Ag2HgGeS2Te2 (space group Ama2) / r2SCAN meta-GGA / energy relative to the Fmm2 order 6.653 meV/atom
Ag3Se4Zr (space group #7) / r2SCAN meta-GGA (remark: doubtful: it includes the strain energy of another functional's geometry) / energy relative to the Fmm2 order 22.26 meV/atom
Cu2GeHgSe2Te2 (space group #1) / SG4 (remark: doubtful: it includes the strain energy of another functional's geometry) / energy relative to the Fmm2 order -2.968 meV/atom
Cu2HgS2Se2Sn (space group #5) / DFT (PBEsol) / energy relative to the Fmm2 order 0.782 meV/atom
GeSi3Te4Ti2Zr2 (space group #5) / HSE06 hybrid DFT (remark: doubtful: it includes the strain energy of another functional's geometry) / energy relative to the Fmm2 order -1.963 meV/atom
HgLi2S2SnTe2 (space group #40) / r2SCAN meta-GGA / energy relative to the Fmm2 order 80.08 meV/atom
Ag2CdSiSe2Te2 (space group Pm) / sX-LDA (remark: doubtful: it includes the strain energy of another functional's geometry) / energy relative to the Fmm2 order -2.038 meV/atom
BiHf4Ni4Sb3 (space group #11) / HSE06+D3(BJ) (remark: doubtful: it includes the strain energy of another functional's geometry) / energy relative to the Fmm2 order 0.198 meV/atom